crystal & system & functional & remark & result \\
\hline
amorphous indium zinc oxide with an atomic In:Zn ratio of 1:1 & O atom (bonded to 2 In and 2 Zn at 2.04 to 2.10 Å), defect-free, quenched sample 4 & HSE06 on r2SCAN geometries & such values missed their lab check; a learned potential made the glass; the sign means little, as η is near 1 & ¹⁷O NMR quadrupolar coupling parameter C_Q 3.13 MHz \\
a-InGaZnO$_4$ & O atom (bonded to 2 In and 1 Ga; 3.28 Å from the defect) at an O vacancy (charge 0; the missing O was bonded to 2 In and 1 Zn; nearest metals In at 1.7 Å, In at 2.0 Å, Zn at 2.6 Å, Ga at 3.4 Å and Ga at 3.7 Å) & DFT (r2SCAN) & such values missed their lab check; a learned potential made the glass & ¹⁷O NMR quadrupolar coupling parameter C_Q 4.25 MHz; quadrupolar asymmetry 0.48 \\